First-principles data

Br2F10Ge (P2_1/c, no. 14), positive charge carriers (holes) | HSE06+SOC (remark: The holes are so heavy that they may hop rather than move in bands, which the calculation assumes) | Seebeck coefficient at 300 K (doping 1e+18 per cm³): 774 μV/K | Seebeck coefficient at 300 K (doping 1e+19 per cm³): 576 μV/K | Seebeck coefficient at 300 K (doping 1e+20 per cm³): 378 μV/K | Seebeck coefficient at 300 K (doping 1e+21 per cm³): 186 μV/K
SeS (C2), electrons | r²SCAN+SOC | Seebeck coefficient at 300 K (doping 1e+18 per cm³): -591 μV/K | Seebeck coefficient at 300 K (doping 1e+19 per cm³): -395 μV/K | Seebeck coefficient at 300 K (doping 1e+20 per cm³): -216 μV/K | Seebeck coefficient at 300 K (doping 1e+21 per cm³): -73 μV/K